Within HSE06, an arsenic dopant on a magnesium site in MoMgN2 (#194) (1 in 8) is found to have a substitution energy of 6.88 eV.

Within r2SCAN, a bismuth dopant on a mercury site in HgSrO2 (#166) (1 in 7) is found to have a substitution energy of 0.24 eV.